Calculated properties

formula & space group & theory & remark & alloy formation enthalpy from the Fm$\bar{3}$m parent compounds Ca$_2$AuBi and Ca$_2$CuBi [meV per atom] \\
\hline
orthorhombic Ca$_6$CuAu$_2$Bi$_3$ & Immm & r2SCAN+D4 & doubtful: it includes the strain energy of another functional's geometry & -0.008 \\